First-principles data

a bilayer of H-WSTe (Te-W-S from the bottom) on MoSe2 sliding from AbA BaB to AbA CbC stacking (sites lettered from the bottom, anions in capitals, strained to a common lattice) was studied in HSE06-D3(BJ) on r2SCAN+rVV10 geometries (remark: not checked against measurements), where its Δ(V_vac,top − V_vac,bottom) equals 12.7 mV and its 2D switchable OOP polarization (half the absolute change in dipole moment per area) equals 0.056 pC/m. Off-center Cl on the Si site in ScSi (scandium monosilicide) in Cmcm, #63 was studied in r2SCAN + defect scattering theory (remark: not checked against measurements), where its direction-averaged residual resistivity per atomic percent in the dilute limit equals 35.6 μΩ cm per at.%, its residual resistivity increase per at.% of defects along [100], dilute limit equals 49.3 μΩ cm per at.%, its dilute-limit defect resistivity per at.% for current along b equals 47.0 μΩ cm per at.% and its Δρ_0,c per at.% in the dilute limit equals 10.6 μΩ cm per at.%.